Simulation summary

| Compound | Space group | Theory | Result |
|---|---|---|---|
| CuIr2Rh9 | P4/mmm | DFT-r2SCAN | Bader volume averaged over Rh sites 13.7 Å^3; Bader volume averaged over Ir sites 15.2 Å^3; Bader volume averaged over Cu sites 10.6 Å^3 |
| Ba2CrTe3 | Pnma | r2SCAN+rVV10 | Bader volume averaged over Ba sites 29.0 Å^3; Bader volume averaged over Cr sites 16.5 Å^3; Bader volume averaged over Te sites 47.2 Å^3 |
| Sr6As3N | P21/c | r2SCAN+rVV10 | Bader volume averaged over Sr sites 22.0 Å^3; Bader volume averaged over As sites 49.1 Å^3; Bader volume averaged over N sites 24.1 Å^3 |
| Be3Pt4Ta | P4/mmm | DFT-r2SCAN | Bader volume averaged over Ta sites 13.4 Å^3; Bader volume averaged over Pt sites 20.2 Å^3; Bader volume averaged over Be sites 1.9 Å^3 |
| MgGe2 | R-3m | DFT-r2SCAN | Bader volume averaged over Mg sites 6.9 Å^3; Bader volume averaged over Ge sites 27.7 Å^3 |
| La2Rh4Ge3Si | P-4m2 | DFT-r2SCAN | Bader volume averaged over La sites 20.5 Å^3; Bader volume averaged over Rh sites 19.8 Å^3; Bader volume averaged over Ge sites 16.2 Å^3; Bader volume averaged over Si sites 14.5 Å^3 |
| Ho2(CO3)(OH)4 | P21/c | r2SCAN+rVV10 | Bader volume averaged over Ho sites 12.6 Å^3; Bader volume averaged over H sites 2.4 Å^3; Bader volume averaged over C sites 3.3 Å^3; Bader volume averaged over O sites 14.4 Å^3 |
| MnK5H8 | Cmmm | DFT-r2SCAN | Bader volume averaged over K sites 23.2 Å^3; Bader volume averaged over Mn sites 12.5 Å^3; Bader volume averaged over H sites 15.0 Å^3 |
| Ba2Cu2HfSe5 | C2/m | r2SCAN+rVV10 | Bader volume averaged over Ba sites 26.1 Å^3; Bader volume averaged over Cu sites 13.9 Å^3; Bader volume averaged over Hf sites 13.8 Å^3; Bader volume averaged over Se sites 30.4 Å^3 |
| CaReO4 | Pbcn | DFT-r2SCAN | Bader volume averaged over Ca sites 12.2 Å^3; Bader volume averaged over Re sites 9.9 Å^3; Bader volume averaged over O sites 14.8 Å^3 |
| V3BiBa2O11 | P21/c | DFT-r2SCAN | Bader volume averaged over Ba sites 24.1 Å^3; Bader volume averaged over Bi sites 17.4 Å^3; Bader volume averaged over V sites 7.6 Å^3; Bader volume averaged over O sites 15.9 Å^3 |
| AcBiV2O8 | I-4m2 | DFT-r2SCAN | Bader volume averaged over Bi sites 17.2 Å^3; Bader volume averaged over Ac sites 20.4 Å^3; Bader volume averaged over V sites 7.6 Å^3; Bader volume averaged over O sites 16.4 Å^3 |